Simulation summary

r2SCAN+rVV10 run on NiAl(001)/KNbO₃(001)/NiAl(001) capacitor (P4mm film, Ni-terminated electrodes) under short-circuit boundary conditions, film: 17 cation layers, termination: KO, electrodes: NiAl (CsCl prototype) strained to the film, model: abrupt single-domain (remark: not checked against measurements) finished: algebraically smaller principal strain of the electrode made commensurate with the film (compression negative) = -1.7 %, maximum in-plane principal strain applied to the electrode to match the film (positive for tension) = -1.7 %
r2SCAN+rVV10 run on RhAl(001)/BaTiO₃(001)/RhAl(001) capacitor (P4mm film, Rh-terminated electrodes) under short-circuit boundary conditions, film: 17 cation layers, termination: TiO₂, electrodes: RhAl (CsCl prototype) strained to the film, model: abrupt single-domain (remark: not checked against measurements) finished: algebraically smaller principal strain of the electrode made commensurate with the film (compression negative) = -5.7 %, maximum in-plane principal strain applied to the electrode to match the film (positive for tension) = -5.7 %
r2SCAN+rVV10 run on wurtzite AlN(0001) capacitor with N-terminated MoN(0001) electrodes under short-circuit boundary conditions, 8 cation layers, NiAs-type MoN pseudomorphic to the film, single ferroelectric domain, abrupt junctions (remark: not checked against measurements) finished: algebraically smaller principal strain of the electrode made commensurate with the film (compression negative) = -4.1 %, maximum in-plane principal strain applied to the electrode to match the film (positive for tension) = -4.1 %
r2SCAN+rVV10 run on a shorted capacitor of polar (Pca21) Hf0.5Zr0.5O2 (001) between N-ended WN(0001) electrodes, 8 cation planes thick, ordered alloy, NiAs-type WN strained to fit the film, abrupt single-domain model, polarization counted from cubic fluorite (remark: not checked against measurements) finished: algebraically smaller principal strain of the electrode made commensurate with the film (compression negative) = -7.2 %, maximum in-plane principal strain applied to the electrode to match the film (positive for tension) = 2.9 %
r2SCAN+rVV10 run on tetragonal BaTiO₃(001) thin film (space group P4mm) with platinum (001) top and bottom electrodes shorted together, 17 cation planes thick, ending in BaO, at -3% biaxial strain, fcc Pt strained to fit the film, single domain (remark: not checked against measurements) finished: algebraically smaller principal strain of the electrode made commensurate with the film (compression negative) = -2.3 %, maximum in-plane principal strain applied to the electrode to match the film (positive for tension) = -2.3 %
r2SCAN+rVV10 run on shorted ferroelectric capacitor whose RuO₂(110) electrodes meet the P4mm BaTiO₃(001) film with their O planes, 11 cation planes thick, ending in BaO, rutile RuO2 strained to fit the film, single domain (remark: not checked against measurements) finished: algebraically smaller principal strain of the electrode made commensurate with the film (compression negative) = -0.9 %, maximum in-plane principal strain applied to the electrode to match the film (positive for tension) = 0.7 %
r2SCAN+rVV10 run on short-circuited Nb(110)/Pca2_1-Hf₀.₅Zr₀.₅O₂(001)/Nb(110) heterostructure, sharp-interface monodomain model, 8 cation planes, ordered alloy supercell, Nb (bcc, Im-3m) strained to the film's in-plane cell, cubic fluorite reference for P (remark: not checked against measurements) finished: algebraically smaller principal strain of the electrode made commensurate with the film (compression negative) = -4.0 %, maximum in-plane principal strain applied to the electrode to match the film (positive for tension) = -2.3 %
r2SCAN+rVV10 run on short-circuited W(110)/Pca2_1-HfO₂(001)/W(110) heterostructure, film thickness 6 cation planes, BCC W electrodes strained to the film, sharp interfaces, single domain, cubic fluorite reference for P (remark: not checked against measurements) finished: algebraically smaller principal strain of the electrode made commensurate with the film (compression negative) = -0.1 %, maximum in-plane principal strain applied to the electrode to match the film (positive for tension) = 1.7 %